DFT results

* c-In₂O₃, Bᵢ center, q = +3, defect density 1×10²⁰ cm⁻³, RTA at 300 K, without phonon-carrier scattering: r2SCAN + T-matrix and Boltzmann transport (remark: this method missed its lab check on dopants that give free carriers; the defect's scattering is probably a little low) frequency up to which the spectral thermal conductivity integrates to 50% of κ_lat 1.2 THz, MFP below which phonons contribute 50% of the lattice thermal conductivity 180 nm
* amorphous silicon oxycarbide with 9% C and no H (modelled as Si42C10O64), one HCl molecule, at one cell's bottleneck, in a ring of 9 Si and 9 O atoms, centred 2.43 Å from the nearest atom of the undisturbed glass, closest contact H to O 2.16 Å: PBE0-D3(BJ) on r2SCAN+rVV10 geometries (remark: not checked against measurements; the glass is a bond-switching model; for the intact gas, which may also react with the glass; the top is approximate, as no saddle converged) activation energy of permeability (peak of the lowest-barrier path across the glass, gas-phase reference) 0.56 eV, percolation barrier for diffusion through the glass, measured from the deepest site 1.10 eV
* gaseous Ta(NtBu)F3, name: (tert-butylimido)trifluorotantalum: r2SCAN-D4//ωB97X-D3(BJ) (remark: not checked against measurements) vertical ionization energy 9.40 eV, adiabatic IE 8.84 eV, adiabatic electron affinity E_ea 0.64 eV, vertical detachment energy of the anion 2.04 eV
* interstitial hydrogen in amorphous indium gallium zinc oxide (In:Ga:Zn = 1:3:6), defect charge -1, H bridging two Zn at 1.75 and 1.78 Å, H to nearest O 2.60 Å: DFT-r2SCAN (remark: a learned potential made the glass; this method's wavenumbers just missed their lab check) highest H vibrational frequency in the harmonic approximation 1393 cm^-1, net charge on H by Bader partitioning -0.48 e
* BCl₃ + AlH(CH₃)₂ → BHCl₂ + Al(CH₃)₂Cl (gas-phase ligand exchange): ωB97M-V//ωB97X-D3(BJ) (remark: not checked against measurements) 298 K enthalpy of the transition structure for elementary step 2 of 2 on the singlet PES relative to infinitely separated reactants -111.1 kJ mol⁻¹
* reactant complex (RC) for MoOCl₄ + SiF(OSiH₃)₃ → MoOCl₃F + SiCl(OSiH₃)₃ in the gas phase, singlet; second reactant: a molecular model of a fluoride; surface modeled: silica: ωB97X-D3(BJ) Mo–Cl separation for the bond that undergoes scission in the reaction 2.30 Å, Mayer bond order of the Mo–Cl bond broken in the reaction 1.02, Si–F separation for the bond that undergoes scission in the reaction 1.62 Å, Mayer bond order of the Si–F bond broken in the reaction 0.96, Mo–F separation for the bond created by the reaction 2.55 Å, Mo-F Mayer bond order (bond formed by the reaction) 0.12
* hydroxylated wurtzite ZnO(0001) (5.6 bridging OH/nm²), O atom (in ClMoO2; bonded to Mo) of the adsorbed product of the step O-H* + MoO2Cl2 → O-MoO2Cl* + HCl, adsorbed at an areal density of 0.92/nm²: r2SCAN ΔSCF on r2SCAN+rVV10 geometries (remark: its lab check passed, but had no case like this; the slab has an unscreened polarization field; the slab's own field lowers the top's lines by roughly 0.2 eV against the substrate's; the product may have lower forms; less sure, as electrons probably drifted into a level that the hole pulls down) O 1s XPS binding energy referred to the vacuum level of the surface before adsorption and calibrated to a single measured peak 534.02 eV, XPS chemical shift of O 1s from the substrate component 0.75 eV
* corundum (Al₂O₃), Feᵢ center, charge -1, spin 1/2, about C1 symmetry, nucleus: Al with 6 O at 1.84 to 1.98 Å and 1 Fe at 2.26 Å, 2.26 Å from the atom with the most spin: PBEsol on HSE06 geometries (remark: this charge is never the stable one) ²⁷Al quadrupolar coupling constant -8.92 MHz, local spin population from Voronoi analysis 0.004 electrons
* Si₀.₅Ge₀.₅(100) 2×1 with a single F bonded to each dimer atom, etch step (*Si)2GeF2 + HF(g) → (*Si)GeF3 + *SiH (HF breaking the Ge-Si back bond; once the site has reacted with 1 F2), Ge site, starting bonds (Å): F 1.72, F 1.77, Si 2.39, Si 2.40, cell 1.22 nm²: r2SCAN+rVV10 (remark: one random arrangement of the alloy) difference in zero-point energy between the transition state and the adsorbed state (TS minus adsorbed) -0.14 eV, zero-point energy correction to the transition-state energy, relative to the separated reactants -0.07 eV, ZPE correction to the adsorption energy before reaction 0.08 eV, zero-point contribution to the reaction energy, referenced to the separated reactants and taken to the product 0.02 eV
* Ru₂Si in Pnma: RPBE//rev-vdW-DF2 formation energy from the elements -0.4 eV atom⁻¹
* reaction CNH* → NH* + C* on Si-terminated ZrSi2(021) (axes c < a < b): RPBE//rev-vdW-DF2 (remark: not checked against measurements) ΔE_rxn (species adsorbed separately) -1.42 eV
* amorphous Ni₅₅W₄₅ with one W atom replaced by Al, avg. over sites: RPBE on r2SCAN geometries (remark: not checked against measurements; a learned potential made the glass; only 1 site gave a value) substitutional formation energy referenced to bulk Al and bulk W -0.54 eV
* reaction CoCp(CO)* → Co(Cp)* + CO* on Co/Si-terminated CoSi(100): harmonic transition-state theory on r2SCAN+rVV10//rev-vdW-DF2 (remark: the same calculation in rev-vdW-DF2 missed its lab check on barriers; the slab's lower magnetic state isn't used) 200 °C forward rate constant, log10(k/s⁻¹) 9.5, 300 °C forward rate constant, log10(k/s⁻¹) 10.0, 400 °C forward rate constant, log10(k/s⁻¹) 10.4, 300 °C reverse rate constant per site at unit coverages, log10(k/s⁻¹) 3.5
* hexagonal close-packed Ti, Zr_Ti center: DFT-PBEsol (remark: this method missed its lab check) defect relaxation volume 5.8 Å3, formation energy sensitivity to equibiaxial tensile strain in the (001) plane, ∂E_form/∂ε -51 meV/%, formation energy change per unit tensile strain under [100] uniaxial stress -15 meV/%
* InGaZnO₄ in the amorphous phase, O atom (bonded to 2 In and 1 Ga; 3.69 Å from the defect) at interstitial H (charge +1; as a hydroxyl; nearest metals Ga at 2.3 Å, Ga at 2.4 Å, Zn at 2.6 Å, Zn at 2.6 Å and Ga at 2.9 Å): LAK on r2SCAN geometries (remark: such values missed their lab check; a learned potential made the glass) ¹⁷O QCC (C_Q) 4.80 MHz
* hydroxylated m-ZrO₂(1̄11), bridging OH coverage 4.5 nm⁻², MoCl5 adsorbed on a full inhibitor layer of butylphosphonic acid (bound by BuPO3H2 + OH* → PC4H10O3* + H2O; 4.5 per nm²), less one molecule per cell,, 1.33 nm² supercell, gas pressure 10 Pa: transition-state theory on HSE06-D3(BJ)//r2SCAN+rVV10 (remark: not checked against measurements; the reference layer relaxed to a lower form; with estimated vibrations) log₁₀ of the equilibrium fractional surface coverage of the undissociated molecule at 400 °C, reactions excluded -7.3